First-principles data

Formula, Space group, System, Method, Remark, Formation energy [eV/atom], expt.
AgAlPCl, R3m, -, vdW-DF-cx, -, -0.47, -
Sr₂ZrTiO₆, Pmm2, -, r2SCAN, doubtful: it includes the strain energy of another functional's geometry, -3.52, -
ScGe₂BiO₆, Amm2, -, PBEsol, -, -1.58, -
NaO, Pm-3m, -, PBEsol+D3(BJ), doubtful: it includes the strain energy of another functional's geometry, -0.72, Na2O2 (P-62m): formation enthalpy = -510.9 kJ/mol (298 K)
Sr₂AlBiO₆, Fm3̄m, -, r2SCAN, -, -2.51, -
Sc₂YGaN₄, Pmmm, -, PBEsol, -, -1.48, -
BiAsSeTe₂, R3m, -, PET-MAD-S 1.6+D3(BJ) (machine-learned potential), -, -0.19, -
Na₂ZnGeO₄, Pmm2, -, revPBE, -, -1.31, -
AgCu₂Al, F4̄3m, -, PET-OMat-S (machine-learned potential), -, -0.06, -
PdSeO4, C2/c, -, PBE, doubtful: it includes the strain energy of another functional's geometry, -0.46, -
AsNbTe4, -, sheet, PBEsol, -, -0.03, -
TiRuNiPt, P4mm, -, PET-OMat-S (machine-learned potential), -, -0.31, -
MoB₂, P6₃/mmc, -, PBE, doubtful: it includes the strain energy of another functional's geometry, -0.37, "MoB2 (hexagonal, P6/mmm): formation enthalpy = -96.3 kJ/mol (298 K)"
WMo₃Se₈, Pmm2, -, r2SCAN, doubtful: it includes the strain energy of another functional's geometry, -0.71, -
Sr₂TiSnO₆, P4/mmm, -, LDA, -, -3.09, -
In₈As₅Sb₃, Pm, -, PET-OMat-S (machine-learned potential), -, -0.17, -